Calculations on triclinic KScSeTe (P1) with PET-OMat-S (machine-learned potential) yield a shear modulus (Hill average) of 20.49 GPa, a Young's modulus (Hill average) of 51.01 GPa, a highest zone-centre vibration of the computed cell of 248.9 cm⁻¹, an energy of mixing from KScSe2 and KScTe2 in the R-3m structure of 14.60 meV/atom, a Poisson's ratio (Hill average) of 0.245 and a longitudinal speed of sound in a polycrystal of 3.875 km/s.
Calculations on tetragonal AsIn6P5 (P-4m2) with GFN1-xTB (tight binding) yield a shear modulus (Hill average) of 22.87 GPa, a Young's modulus (Hill average) of 61.43 GPa, an elastic constant C11 of 101.0 GPa, an elastic constant C12 of 39.80 GPa, an elastic constant C13 of 54.73 GPa and an elastic constant C33 of 85.59 GPa.
With DFT-LDA, we obtain for Sr6Pb2SO (Fm-3m) a shear modulus (Hill average) of 31.40 GPa, a Young's modulus (Hill average) of 76.41 GPa, a highest zone-centre vibration of the computed cell of 327.6 cm⁻¹, a Poisson's ratio (Hill average) of 0.217, a longitudinal speed of sound in a polycrystal of 3.952 km/s and a transverse speed of sound in a polycrystal of 2.376 km/s.
Calculations on tetragonal BaMgOPb2 (P4/mmm) with MACE-MPA-0 (machine-learned potential) yield a shear modulus (Hill average) of 20.01 GPa, a Young's modulus (Hill average) of 52.35 GPa, an elastic constant C11 of 66.34 GPa, an elastic constant C12 of 35.78 GPa, an elastic constant C13 of 25.95 GPa and an elastic constant C33 of 104.5 GPa.
With SevenNet-0 (machine-learned potential), we obtain for tetragonal Co3IrSc6Sn2 (I4mm) a shear modulus (Hill average) of 31.69 GPa, a Young's modulus (Hill average) of 86.44 GPa, a highest zone-centre vibration of the computed cell of 237.0 cm⁻¹, an energy of mixing from Sc3Ir2Sn and Sc3Co2Sn in the P4/mmm structure of -4.382 meV/atom, a Poisson's ratio (Hill average) of 0.364 and a longitudinal speed of sound in a polycrystal of 4.720 km/s.
Calculations on tetragonal Be2Mg2SeTe3 (P-4m2) with MACE-MPA-0+D3(BJ) (machine-learned potential) yield a shear modulus (Hill average) of 7.65 GPa, a Young's modulus (Hill average) of 21.89 GPa, an elastic constant C11 of 82.75 GPa, an elastic constant C12 of 21.95 GPa, an elastic constant C13 of 47.35 GPa and an elastic constant C33 of 95.35 GPa.
Calculations on orthorhombic AlRuTi (Cmcm) with MACE-MPA-0 (machine-learned potential) yield a shear modulus (Hill average) of 56.40 GPa, a Young's modulus (Hill average) of 150.1 GPa, a Poisson's ratio (Hill average) of 0.331, a longitudinal speed of sound in a polycrystal of 5.910 km/s, a transverse speed of sound in a polycrystal of 2.972 km/s and an elastic Debye temperature of 400.2 K.
With SevenNet-0 (machine-learned potential), we obtain for tetragonal Ir4Mg3Ta (P4/mmm) a shear modulus (Hill average) of 34.94 GPa, a Young's modulus (Hill average) of 97.91 GPa, an elastic constant C11 of 242.2 GPa, an elastic constant C12 of 141.2 GPa, an elastic constant C13 of 151.5 GPa and an elastic constant C33 of 162.0 GPa.
With DFT (PBEsol), we obtain for monoclinic Al2In3SbSe6 (C2/m) a shear modulus (Hill average) of 20.45 GPa, a Young's modulus (Hill average) of 53.84 GPa, a Poisson's ratio (Hill average) of 0.317, a longitudinal speed of sound in a polycrystal of 3.660 km/s, a transverse speed of sound in a polycrystal of 1.897 km/s and an elastic Debye temperature of 218.5 K.
With MACE-MPA-0 (machine-learned potential), we obtain for monoclinic AlGaSSe2 (Cc) a shear modulus (Hill average) of 9.74 GPa, a Young's modulus (Hill average) of 25.95 GPa, a highest zone-centre vibration of the computed cell of 449.0 cm⁻¹, an energy of mixing from Ga2SSe2 and Al2SSe2 in the I41md structure of 2.958 meV/atom, a Poisson's ratio (Hill average) of 0.332 and a longitudinal speed of sound in a polycrystal of 3.394 km/s.
Calculations on orthorhombic ordered Sn0.125Si0.875 (Pmm2) with DFT (PBEsol) yield a shear modulus (Hill average) of 53.94 GPa, a Young's modulus (Hill average) of 133.4 GPa, a Poisson's ratio (Hill average) of 0.236, a Vickers hardness (empirical estimate) of 8.144 GPa and a longitudinal speed of sound in a polycrystal of 7.175 km/s.
With PET-MAD-S 1.6 (machine-learned potential), we obtain for tetragonal BIn2P3 (I-4m2) a shear modulus (Hill average) of 42.21 GPa, a Young's modulus (Hill average) of 108.8 GPa, an elastic constant C11 of 138.2 GPa, an elastic constant C12 of 42.98 GPa, an elastic constant C13 of 64.77 GPa and an elastic constant C33 of 159.9 GPa.
Calculations on rhombohedral InNZr2 (R-3m) with PET-OMAD-S (machine-learned potential) yield a shear modulus (Hill average) of 64.90 GPa, a Young's modulus (Hill average) of 166.3 GPa, an elastic constant C11 of 228.0 GPa, an elastic constant C12 of 68.47 GPa, an elastic constant C13 of 80.31 GPa and an elastic constant C33 of 225.9 GPa.
With PET-OMAD-S (machine-learned potential), we obtain for LiCu2Si (Fm-3m) (at 20 GPa) a shear modulus (Hill average) of 78.40 GPa, a Young's modulus (Hill average) of 207.8 GPa, an elastic constant C11 of 238.7 GPa, an elastic constant C12 of 178.2 GPa, an elastic constant C44 of 145.1 GPa and a Poisson's ratio (Hill average) of 0.325.
With r2SCAN meta-GGA, we obtain for MgBe2N2 (P-3m1) a shear modulus (Hill average) of 181.9 GPa, a Young's modulus (Hill average) of 417.7 GPa, an elastic constant C11 of 464.7 GPa, an elastic constant C12 of 64.67 GPa and an elastic constant C13 of 72.34 GPa.
With MACE-MPA-0 (machine-learned potential), we obtain for monoclinic Ga2Ge3InLa3Y3 (C2) a shear modulus (Hill average) of 33.99 GPa, a Young's modulus (Hill average) of 85.46 GPa, a highest zone-centre vibration of the computed cell of 173.3 cm⁻¹, an energy of mixing from LaYGaGe and LaYInGe in the Amm2 structure of 5.645 meV/atom, a Poisson's ratio (Hill average) of 0.257 and a longitudinal speed of sound in a polycrystal of 4.129 km/s.
With SevenNet-l3i5 (machine-learned potential), we obtain for rhombohedral In2O6SnSr (R3) a shear modulus (Hill average) of 49.06 GPa, a Young's modulus (Hill average) of 130.3 GPa, an elastic constant C11 of 216.0 GPa, an elastic constant C12 of 114.7 GPa, an elastic constant C13 of 79.96 GPa and an elastic constant C33 of 174.6 GPa.
With PET-MAD-S 1.6 (machine-learned potential), we obtain for TiTa2Ru (I4/mmm) a shear modulus (Hill average) of 91.25 GPa, a Young's modulus (Hill average) of 232.9 GPa, an elastic constant C11 of 301.5 GPa, an elastic constant C12 of 134.7 GPa, an elastic constant C13 of 104.3 GPa and an elastic constant C33 of 275.5 GPa.
Calculations on tetragonal ordered WGe0.25Si1.75 (P4mm) with MACE-MPA-0 (machine-learned potential) yield a shear modulus (Hill average) of 191.6 GPa, a Young's modulus (Hill average) of 472.3 GPa, an elastic constant C11 of 596.0 GPa, an elastic constant C12 of 117.2 GPa, an elastic constant C13 of 151.9 GPa and an elastic constant C33 of 618.5 GPa.
With PET-OMAD-S (machine-learned potential), we obtain for K2SCl4Br2 (I4/m) a shear modulus (Hill average) of 5.24 GPa, a Young's modulus (Hill average) of 13.89 GPa, an elastic constant C11 of 25.41 GPa, an elastic constant C12 of 4.16 GPa, an elastic constant C13 of 9.15 GPa and an elastic constant C33 of 23.68 GPa.
Calculations on trigonal Ag2Al2BaMg (P-3m1) with PET-MAD-S 1.6 (machine-learned potential) yield a shear modulus (Hill average) of 25.70 GPa, a Young's modulus (Hill average) of 65.81 GPa, an elastic constant C11 of 103.8 GPa, an elastic constant C12 of 37.62 GPa, an elastic constant C13 of 22.95 GPa and an elastic constant C33 of 81.51 GPa.
With SevenNet-l3i5+D3(BJ) (machine-learned potential), we obtain for Li2NaAuO (P4/mmm) a shear modulus (Hill average) of 26.69 GPa, a Young's modulus (Hill average) of 66.57 GPa, an elastic constant C11 of 85.87 GPa, an elastic constant C12 of 45.73 GPa, an elastic constant C13 of 16.42 GPa and an elastic constant C33 of 73.85 GPa.
With PET-OMat-S (machine-learned potential), we obtain for monoclinic GeSi3TiZr (C2) a shear modulus (Hill average) of 86.63 GPa, a Young's modulus (Hill average) of 209.7 GPa, a Poisson's ratio (Hill average) of 0.210, a longitudinal speed of sound in a polycrystal of 6.789 km/s, a transverse speed of sound in a polycrystal of 4.113 km/s and an elastic Debye temperature of 537.1 K.
Calculations on GaAl2As2P (I-4m2) with PET-MAD-S 1.6 (machine-learned potential) yield a shear modulus (Hill average) of 42.16 GPa, a Young's modulus (Hill average) of 105.2 GPa, an elastic constant C11 of 133.8 GPa, an elastic constant C12 of 24.18 GPa, an elastic constant C13 of 50.66 GPa and an elastic constant C33 of 106.5 GPa.